1. intermetallic Zr2Co2Al (Immm, #71), V_Zr^0, 30-atom simulation cell: r²SCAN+rVV10+SOC density of states within about 0.4 eV of the Fermi level 0.814 states/eV per atom
2. Nb6VPd (I4/mmm): WC density of states within about 0.4 eV of the Fermi level 1.053 states/eV per atom
3. Y2FeC2 (C2/m): DFT (r2SCAN) density of states within about 0.2 eV of the Fermi level 0.444 states/eV per atom, spin polarisation near the Fermi level -35.45 %, largest spin moment on one atom 1.900 μB
4. Pd2Ge2S4TeSe (Cm, #8): GLLB-SC mean electron effective mass 0.38 electron masses